Pt substituting for N in tetragonal Ta4N3 (tantalum nitride) [I4/mmm] (vacancy-ordered rock-salt structure, the lowest of the inequivalent sites) was studied in RPBE on r2SCAN geometries (remark: not checked against measurements), where its solution energy (against bulk Pt and N2) equals 5.89 eV.
a CuInP2S6-type monolayer of CuInP2Se6 (at +2% biaxial strain, in a form with no polar shift, on the polar form's lattice) was studied in DFT-LDA (remark: not checked against measurements), where its energy relative to the polar form equals 87.64 meV per 10-atom cell.
the elementary step Ni(CH3CH(CH3)NCHCHNC(CH3)CH3)(ads) → Ni(ads) + CH3CH(CH3)NCHCHNC(CH3)CH3(ads) on the Ni(111) surface was studied in r2SCAN+rVV10//rev-vdW-DF2 (remark: the same calculation in rev-vdW-DF2 missed its lab check; DFT didn't follow the whole path), where its activation barrier from the adsorbed reactant equals 0.92 eV.
Within rev-vdW-DF2, the reaction Cu(P(CH3)3)(Cp)* → Cu(Cp)* + P(CH3)3* on Al-terminated θ-CuAl2(001) precovered with 3.3 (Cp) per nm² (1.83 nm² cell) (remark: the barrier may be far too high, as the path may not begin at the reactant's lowest pose; the layer rearranges into a higher form than its reference, and a lower one may exist; the search may have missed a lower arrangement of the layer) is found to have a Cu-P distance in the transition state (breaking bond) of 3.66 Å, a magnitude of the transition state's imaginary frequency (rigid slab) of 34 cm-1, a net Bader charge on the adsorbate in the transition state of -0.98 e and a zero-point correction to the forward barrier of -0.01 eV.